Simulation summary

Formula; Symmetry; Method; Remark; Result
RhW3B3; Cmcm, #63; r2SCAN; -; "colour CIELAB (L*) 81; colour CIELAB (a*) -1; colour CIELAB (b*) 4; colour CIELAB (C*) 5"
ReRbO2F4; P-42_1m, #113; r2SCAN+rVV10; -; electron mass (in the ab plane) 26 m_e
Bi3Sn3Ti10; P-62m, #189; r2SCAN; -; magnetic moment 0.2 μB per atom
TlFeS2O8; R-3, #148; r2SCAN+U; -; sizes of spin moments (with spin-orbit coupling, Fe) 4.07 μB
K3SbTe3; P213; r2SCAN+rVV10; -; "band centre from the valence band top (filled shells, Te 5s) -9.68 eV; electrons per atom (filled shells, Te 5p) 4.9; band centre from the valence band top (filled shells, Te 5p) -1.01 eV"
GaCu2CaGe; Imm2, #44; r2SCAN; -; "electrons per atom (filled shells, Ge 4s) 1.5; band centre from the Fermi level (filled shells, Ge 4s) -8.70 eV; electrons per atom (filled shells, Ge 4p) 3.5; band centre from the Fermi level (filled shells, Ge 4p) -2.96 eV"
YZrAl2; Pmmm; r2SCAN; -; "nearest neighbours (Al–Al) 2.86 Å; nearest neighbours (Zr–Al) 2.97 Å; nearest neighbours (Y–Y) 3.16 Å"
SrPaB2O6; R-3, #148; HSE06; -; calculated least direct gap 3.02 eV
C12H14FeN2O2S2; P-1, #2; r2SCAN+rVV10; -; "mean Bader basin volume (N) 9.6 Å³; mean Bader basin volume (H) 6.3 Å³; mean Bader basin volume (Fe) 8.2 Å³; mean Bader basin volume (C) 9.0 Å³; mean Bader basin volume (O) 20.2 Å³; mean Bader basin volume (S) 27.9 Å³"
Bi2ErNa3Se6; C2/m, #12; r2SCAN+rVV10; -; "electron density of states mass 1.2 m_e; effective density of conduction states at 300 K 3.2e+19 per cm³; distance to the next conduction band 0.72 eV; hole mass 0.55 m_e; hole density of states mass 0.97 m_e; effective density of valence states at 300 K 2.4e+19 per cm³"
YbH6S4O16; P-1, #2; r2SCAN+rVV10; -; "energy above hull 50 meV/atom; cohesive energy 4.22 eV/atom; density 2.94 g/cm³; formation energy with spin-orbit coupling -1.473 eV/atom"
C9H12ClN; P-1; r2SCAN+rVV10; -; "quadrupole coupling size (Cl) 1.77 MHz; highest NQR line (Cl) 0.989 MHz"
GaZn2RhBa; P4/mmm, #123; r2SCAN; -; formation energy -0.5 eV per atom
NiCaH3BP2O10; C2/c, #15; r2SCAN+U shifted to the HSE06 gap; -; "refractive index at long wavelengths 1.64; electronic permittivity 2.69; refractive index at 589 nm 1.65; birefringence at long wavelengths 0.043; birefringence at 589 nm 0.044; Abbe number 77"
Sc2Pt6B; R-3m; r2SCAN; -; "quadrupole coupling size (B) 0.263 MHz; highest NQR line (B) 0.132 MHz"
K2CaCdP2; Ibam; r2SCAN+rVV10; -; "elastic constant (C11) 58.4 GPa; elastic constant (C12) 21.0 GPa; elastic constant (C13) 12.3 GPa; elastic constant (C22) 49.9 GPa; elastic constant (C23) 22.4 GPa; elastic constant (C33) 53.7 GPa"
ZrSc2Li2Se6; C2/m, #12; r2SCAN; -; calculated band gap 1.2 eV
Al3Ti5; Cmmm, #65; r2SCAN; -; "plasma frequency 2.41 eV; rms Fermi velocity 2.32 ×10⁵ m/s; resistivity times mean free path 20.9 ×10⁻¹⁶ Ω m²; lowest plasma frequency 2.13 eV; highest plasma frequency 2.59 eV; resistivity times mean free path along best axis 18.3 ×10⁻¹⁶ Ω m²"
FeTaO4; Pnc2; r2SCAN+U; -; "mean Bader charge (Fe) 1.98 e; mean Bader charge (Ta) 3.04 e; mean Bader charge (O) -1.25 e"
TlAgUS3; Cmcm; r2SCAN+rVV10; -; "hole mass (along a) 1.8 m_e; hole mass (along c) 2.8 m_e; hole mass (along b) 14 m_e"
Li4RhZrO6; C2; r2SCAN; -; "electron mass (at 8° from [101]) 7.5 m_e; electron mass (along b) 10 m_e; electron mass (at 8° from [10−1]) 15 m_e"
Al3La6S14; P3, #143; r2SCAN; -; elastic constant (C15) 1.3 GPa
CuRh2W; I4/mmm, #139; r2SCAN; metallic, and in good metals electrons carry most of the heat; "electronic thermal conductivity by Wiedemann Franz at 300 K 77 W/(m K); bulk over shear modulus 2.46; longitudinal sound speed 5.59 km/s; transverse sound speed 2.87 km/s; mean sound speed 3.22 km/s; Debye temperature 401 K; minimum lattice thermal conductivity 1.1 W/(m K)"
FeNiSn4; P4/mcc; r2SCAN; -; formation energy 0.1 eV per atom